W2MoSi6 [Fmmm]
functional: DFT (PBEsol)
cell length a: 4.527 Å
b lattice parameter: 7.820 Å
unit-cell edge length c: 13.58 Å
crystallographic density D_x: 8.736 g/cm3
mean distance to the closest neighbouring atom: 2.591 Å
shortest interatomic distance d_min: 2.583 Å

Sc2InAlN4 [Cm]
functional: MACE-MPA-0+D3(BJ) (machine-learned potential)
incompressibility: 218 GPa